DFT results

formula  system  functional  remark  result
a-SiO2 (4.1 OH/nm²)  reaction O-[C4H12NSi]* + Ta(NMe2)5 → O-Ta(NMe2)4* + [C4H12NSi]NMe2 (Ta(NMe2)5 = pentakis(dimethylamido)tantalum) at a full inhibitor layer of bis(dimethylamino)dimethylsilane (bound by SiMe2(NMe2)2 + H* → SiC4H12N* + C2H7N; 2.1 per nm²), less one molecule per cell,, 1.45 nm² cell  rev-vdW-DF2//r2SCAN+rVV10  not checked against measurements; one patch of a glass that a learned potential made; the reference layer relaxed to a lower form; the slab has a lower form  energy change of reaction from isolated reactants to adsorbed products 0.38 eV; reaction energy to the fully separated products, referenced to the separated reactants 0.04 eV
otherwise H-covered Ge(111)  reaction Cl* + H* → HCl(g) (recombinative desorption) at two neighbouring top atoms (Ge-Cl and Ge-H), 1.25 nm² cell  HSE06-D3(BJ)//r2SCAN+rVV10  not checked against measurements  reaction energy with products at infinite separation 2.42 eV
amorphous AlN  reaction Al-N + H2 → Al-H + H-N of one molecule with one Al-N bond, at one 2.09 Å bond picked for a low transition state, with the attacked Al bonded to 4 N, and the leaving N to 4 Al at angles of 107°, 107° and 130° to the bond  r2SCAN+rVV10  this method missed its lab check on reaction energies; a learned potential made the glass; other bonds change too; the search is unsure in glasses with a metal; the molecule falls apart with no barrier  net reaction energy E_rxn (reference: molecule in vacuum and empty glass matrix, negative values favorable) 0.01 eV
fragmentation of surface-bound Mo(NH)(PF3) into surface-bound Mo(NH) and PF3 on the (001) face of beta-Mo2N terminated by molybdenum and nitrogen  -  optB88-vdW//rev-vdW-DF2  this method puts whole depositions too far uphill; the program warned about an electronic state  energy change of the surface reaction, each species adsorbed on its own 0.53 eV
fluorinated β-Ga2O3 (010) surface with an F coverage of 11.6 nm⁻²  ligand transfer F* + SiHCl(CH3)2 → Cl* + SiHF(CH3)2, which hands Cl to a top Ga atom (originally bonded to 3 F and 2 O), 1.37 nm² cell  RPBE//r2SCAN+rVV10  not checked against measurements; the ligand ends on another atom; the surface is metastable, as it has a lower form  energy of the separated products relative to the separated reactants -0.54 eV
Si(100)-(2×1):H with one H on each dimer atom  etch step (*Si)2(*SiH)SiF + F2(g) → (*Si)2SiF2 + *SiHF (F2 breaking the Si-Si dimer bond), 1.18 nm² cell  HSE06-D3(BJ)//r2SCAN+rVV10  not checked against measurements  reaction energy ΔEr from the isolated reactants to the product -8.01 eV; minimum ΔE_rxn over the sites sampled (separated reactants → product) -8.05 eV
CNH_ads → NH_ads + C_ads on TiSi2(131) (C54 structure, Si/Ti termination, a < b < c)  -  r2SCAN+rVV10//rev-vdW-DF2  not checked against measurements; the surface itself rearranges  energy change of the surface reaction, each species adsorbed on its own -0.95 eV
reaction Al(EtCp)Cl2* → AlCl2* + (EtCp)* on Al-terminated RuAl(100)  -  RPBE//rev-vdW-DF2  this method puts whole depositions too far uphill  energy change of the surface reaction, each species adsorbed on its own 0.09 eV
splitting of chemisorbed Mo(PF2) into a molybdenum adatom and adsorbed PF2 on Mo(110)  -  r2SCAN+rVV10//rev-vdW-DF2  this method puts whole depositions too far uphill  energy change of the surface reaction, each species adsorbed on its own -0.13 eV
cleavage of CH3CH* into CH3* and CH* on γ-TiAl(110) terminated by Al  -  r2SCAN+rVV10//rev-vdW-DF2  not checked against measurements; the slab's lower magnetic state isn't used  energy change of the surface reaction, each species adsorbed on its own 0.00 eV
bare W(110)  reaction MoOCl4 → MoOCl3* + Cl* at a full inhibitor layer of 3-hexyne (bound by hexyne → C6H9* + ½ H2; 3.4 per nm²), less one molecule per cell,, 1.48 nm² cell  rev-vdW-DF2//r2SCAN+rVV10  not checked against measurements; its electronic state is in doubt  energy change of reaction from isolated reactants to adsorbed products -4.92 eV
the reaction CH2NCH2* → CH2NCH* + H* on Ni-terminated δ-Ni2Si(100) (axes b < a < c)  -  rev-vdW-DF2  not checked against measurements  energy change of the surface reaction, each species adsorbed on its own 0.42 eV